Calculated properties

At the LDA level, tetragonal (P42/nmc) Hf0.5Zr0.5O2 with Sr on 6.25% of the cation sites and compensating vacancies on 3.12% of the O sites (stress-free, one quasi-random Hf15Zr15Sr2O62 cell) (remark: the same calculation in r2SCAN+rVV10 missed its lab check; the tetragonal cell is distorted, and is tetragonal only on average) shows a mean static permittivity (at fixed strain) of 34.2, a lowest principal static permittivity (at fixed strain) of 26.5, a middle principal static permittivity (at fixed strain) of 31.3 and a highest principal static permittivity (at fixed strain) of 44.6. At the LDA level, anatase TiO₂ co-doped with 2 In substituting for Ti and 2 interstitial Li per 8 formula units (lowest-energy configuration found, relaxed to zero stress, space group P1, parent anatase axes with a ≤ b, single domain at 0 K and constant strain) (remark: the same calculation in r2SCAN+rVV10 missed its lab check) shows a mean static permittivity of 27.8, a static permittivity along a of 34.7, a static permittivity along b of 28.6 and a static permittivity along c of 20.0.